{"formula": "tetragonal InGa₄PSb₄", "sg": "No. 82", "xc": "SCAN+rVV10", "remark": "doubtful: the gap is so narrow that the bands may be inverted", "hole mass (harmonic mean over directions) [m_e]": 0.045}
{"formula": "baddeleyite (ZrO₂)", "case": "under uniaxial strain of -3% in the [001] direction", "xc": "PBEsol", "remark": "doubtful", "hole mass (harmonic mean over directions) [m_e]": 1.785}
{"formula": "orthorhombic Ba₂MgAs₂", "sg": "No. 36", "xc": "PBEsol", "hole mass (harmonic mean over directions) [m_e]": 0.377}
{"formula": "MgVSbO6", "sg": "Cm", "xc": "MVS", "remark": "doubtful", "hole mass (harmonic mean over directions) [m_e]": 6.341}
{"formula": "orthorhombic HfSiO₄", "sg": "No. 65", "case": "(010) plane strained biaxially by +1.2%", "xc": "LDA", "hole mass (harmonic mean over directions) [m_e]": 1.620}
{"formula": "orthorhombic UH₂O₄", "sg": "No. 64", "xc": "TASK", "hole mass (harmonic mean over directions) [m_e]": 1.765}
{"formula": "sillenite Bi₁₂ZrO₂₀", "xc": "PBEsol", "hole mass (harmonic mean over directions) [m_e]": 0.887}
{"formula": "monoclinic C₄H₃OsO₄P", "sg": "No. 9", "xc": "r2SCAN+rVV10", "remark": "doubtful", "hole mass (harmonic mean over directions) [m_e]": 6.839}
{"formula": "monoclinic TiGeSi₂O₈", "sg": "No. 6", "xc": "r2SCAN", "hole mass (harmonic mean over directions) [m_e]": 1.519}
{"formula": "trigonal SnPbMg₂Se₂Te₂", "sg": "No. 156", "xc": "LDA", "hole mass (harmonic mean over directions) [m_e]": 0.504}
{"formula": "monoclinic Cd₂Ge₃O₈", "sg": "No. 12", "xc": "TASK", "remark": "doubtful", "hole mass (harmonic mean over directions) [m_e]": 1.871}
{"formula": "C6H7FO3", "sg": "P1", "case": "at 2 GPa", "xc": "r2SCAN+rVV10", "remark": "doubtful", "hole mass (harmonic mean over directions) [m_e]": 5.798}
{"formula": "cubic FrKGaAgCl₆", "sg": "No. 216", "xc": "TM", "remark": "doubtful", "hole mass (harmonic mean over directions) [m_e]": 0.697}
{"formula": "alpha-rhombohedral B", "case": "(112̄0) plane strained biaxially by +2.4%", "xc": "LMBJ", "hole mass (harmonic mean over directions) [m_e]": 0.313, "experimental value": "unstrained B (β-rhombohedral, R-3m): hole mass 1.8 m_e"}
{"formula": "Cs2Au2HfSe4", "sg": "C222", "xc": "LDA", "hole mass (harmonic mean over directions) [m_e]": 0.650}
{"formula": "Be2STe", "sg": "I-42d", "xc": "PBEsol", "hole mass (harmonic mean over directions) [m_e]": 0.527, "shear modulus (Hill average) [GPa]": 51.84, "Young's modulus (Hill average) [GPa]": 126.6, "elastic constant C11 [GPa]": 125.4, "elastic constant C12 [GPa]": 49.51}
{"formula": "ilmenite-type ZnTiO3", "sg": "R-3", "case": "+3% biaxial strain in the (0001) plane, other dimensions held", "xc": "r2SCAN", "remark": "doubtful", "hole mass (harmonic mean over directions) [m_e]": 1.608}
{"formula": "zinc-blende BeSe", "sg": "No. 216", "case": "(111) plane strained biaxially by -1%", "xc": "r2SCAN", "hole mass (harmonic mean over directions) [m_e]": 0.372, "energy relative to the unstrained cell [meV/atom]": 2.220, "mean in-plane stress, positive in tension [GPa]": -2.023}
{"formula": "CaPbCl4", "sg": "C2/m", "xc": "rev-vdW-DF2", "remark": "doubtful", "hole mass (harmonic mean over directions) [m_e]": 0.924}
{"formula": "trigonal Sr₃HfTiMnO₉", "sg": "No. 156", "xc": "r2SCAN", "remark": "doubtful", "hole mass (harmonic mean over directions) [m_e]": 1.179}
{"formula": "K2NiF4-type Ca₂GeO₄", "sg": "No. 139", "case": "(100) plane strained biaxially by +1.5%", "xc": "r2SCAN", "hole mass (harmonic mean over directions) [m_e]": 1.315, "median energy of the optical transitions [eV]": 9.641, "energy relative to the unstrained cell [meV/atom]": 4.852, "mean in-plane stress, positive in tension [GPa]": 4.745}
{"formula": "monoclinic Ag₂CdSiS₂Se₂", "sg": "No. 5", "case": "(001) plane strained biaxially by +0.8%", "xc": "r2SCAN", "hole mass (harmonic mean over directions) [m_e]": 1.033, "median energy of the optical transitions [eV]": 5.462, "energy relative to the unstrained cell [meV/atom]": 0.518, "mean in-plane stress, positive in tension [GPa]": 0.478}
{"formula": "rhombohedral Cd₂Zn₅Te₇", "sg": "No. 160", "xc": "PBEsol", "hole mass (harmonic mean over directions) [m_e]": 0.192}
{"formula": "CdInGaGeN4", "sg": "I-4", "case": "-3% uniaxial strain along [100]", "xc": "PBEsol", "hole mass (harmonic mean over directions) [m_e]": 0.264, "energy relative to the unstrained cell [meV/atom]": 4.653, "uniaxial stress, positive in tension [GPa]": -3.552}
{"formula": "trigonal SrGe₂Te₃", "sg": "No. 164", "xc": "OFR2", "hole mass (harmonic mean over directions) [m_e]": 0.382}
{"formula": "CdN6", "sg": "P21/c", "xc": "r2SCAN+D3(BJ)", "hole mass (harmonic mean over directions) [m_e]": 1.694}
{"formula": "rhombohedral Al₅AgSeS₇", "sg": "No. 160", "xc": "vdW-DF-cx", "hole mass (harmonic mean over directions) [m_e]": 0.952}
{"formula": "GaSCl", "sg": "Amm2", "case": "-0.75% biaxial strain in the (001) plane", "xc": "r2SCAN+D3(BJ)", "hole mass (harmonic mean over directions) [m_e]": 1.586, "energy relative to the unstrained cell [meV/atom]": 0.930, "mean in-plane stress, positive in tension [GPa]": -0.594}
{"formula": "monoclinic HfAl₂F₈", "sg": "No. 12", "case": "(010) plane strained biaxially by -1%", "xc": "r2SCAN", "hole mass (harmonic mean over directions) [m_e]": 2.243, "energy relative to the unstrained cell [meV/atom]": 2.096, "mean in-plane stress, positive in tension [GPa]": -1.971}
{"formula": "tetragonal Ga₇P₅As₂", "sg": "No. 119", "xc": "PBEsol", "hole mass (harmonic mean over directions) [m_e]": 0.189}
{"formula": "HgWO4", "sg": "Cmcm", "xc": "mBJ", "hole mass (harmonic mean over directions) [m_e]": 1.593}
{"formula": "tetragonal SiSn", "sg": "No. 82", "case": "(001) plane strained biaxially by -1.6%", "xc": "LDA", "hole mass (harmonic mean over directions) [m_e]": 0.101}